DFT results

PBE gives Ge-site Sb (site 3 of 5) in trigonal Sn$_3$Si$_3$CGe$_5$ (space group P3m1) (1 out of 15) a density of states within about 0.4 eV of the Fermi level of 0.171 states/eV per atom. PBE+D3(BJ) predicts that monoclinic MgCdZn$_3$O$_5$ (space group Cm) has a formation energy of -1.54 eV per atom. PBE predicts that a neutral Si monovacancy (site 1 of 3) in tetragonal Lu$_2$Si$_4$TaNbO$_{16}$ (space group P$\bar{4}$m2) (supercell size: 24 atoms) (remark: doubtful) has a largest spin moment on one atom of 0.828 μB. WC gives monoclinic YScTa$_2$O$_8$ (space group P2) (remark: doubtful: it includes the strain energy of another functional's geometry) a formation energy of -3.39 eV per atom. PBE gives Zn-site Ga in trigonal HgZnS$_2$ (space group P3m1) (1 out of 9) a computed widest gap near the Fermi level of 0.238 eV and a computed gap between filled and empty levels of 0.000 eV. HSE06@PBE predicts that the (11-20) surface of LaAlH6 (space group R-3m) (16.1 Å film) has an ionization energy of 5.89 eV. LDA gives a monoclinic NiCu(001) slab (space group C2/m) (4.2 Å thick film) a work function of 5.02 eV. PBEsol predicts that a rhombohedral NaSbTe$_2$(11$\bar{2}$0) slab (space group R$\bar{3}$m) (10.9 Å thick film) has a mean distance to the nearest neighbour of 2.996 Å, a distance between the film's outermost nuclei of 8.706 Å and a shortest distance between two atoms of 2.865 Å.